At the DFT (PBEsol) level, Zr2TaSi2 (space group P4/mbm) shows a calculated band gap of 0.00 eV.
At the HSE06+D3(BJ) level, a two-dimensional structure of rhombohedral Sc2PTe2 (space group R-3m) (2 layers) shows a calculated band gap of 0.00 eV.
According to r2SCAN+D3(BJ), the monoclinic PtPdTe4(110) surface (space group C2/m) (7.9 Å film) has a calculated band gap of 0.00 eV.
According to PBEsol+DMFT, the Heusler MnRh2Al(110) surface (4.2 Å film) has a calculated band gap of 0.00 eV.
According to HSE06 hybrid DFT, the monoclinic Ca2ZnGa6(110) surface (space group C2/m) (20.1 Å film) has a calculated band gap of 0.00 eV.
According to HSE06 hybrid DFT, the rhombohedral SrAgBi(11-20) surface (space group R-3m) (10.0 Å film) (remark: doubtful) has a calculated band gap of 0.29 eV.
At the r2SCAN+D3(BJ) level, a two-dimensional structure of triclinic HgTlF6 (space group P-1) (1 layer) shows a calculated band gap of 0.00 eV.
At the rVV10 level, triclinic CdGe2O5 (space group P-1) shows a calculated band gap of 1.69 eV.
At the HISS level, a (0001) surface slab of Mg6Ir2Rh (about 8 Å thick (on the ordered crystal's own axes)) shows a calculated band gap of 0.00 eV.
At the DFT (PBEsol) level, the orthorhombic Hf3Pt2PdZnIn2(010) surface (space group Amm2) (19.3 Å film) shows a calculated band gap of 0.00 eV.
At the HSE06 hybrid DFT level, the cubic MgScZrIr(110) surface (space group F-43m) (9.4 Å film) shows a calculated band gap of 0.00 eV.
According to HSE06 hybrid DFT, the tetragonal RhPdZnGa(110) surface (space group P4mm) (8.6 Å film) has a calculated band gap of 0.00 eV.
According to MS-PBEl, the orthorhombic Ti3Cr2N5(001) surface (space group Immm) (14.6 Å film) has a calculated band gap of 0.00 eV.
At the HSE12s level, half-Heusler ErPdBi shows a calculated band gap of 0.00 eV.
According to r2SCANh, K5AuO2Te (space group P4/mmm) has a calculated band gap of 2.23 eV.
According to r2SCAN+rVV10, monoclinic Ti2Mo6Al (space group C2/m) has a calculated band gap of 0.00 eV.